Calculated properties

formula & space group & functional & remark & energy of mixing from WSi2 and WGe2 in the Cmcm structure [meV/atom] \\
\hline
ordered WSi1.5Ge0.5 & Amm2, No. 38 & PBEsol & doubtful: the cell and its end members may not have kept one structure & 24.18 \\
WSiGe & Amm2, No. 38 & r2SCAN & doubtful: the cell and its end members may not have kept one structure & 31.14 \\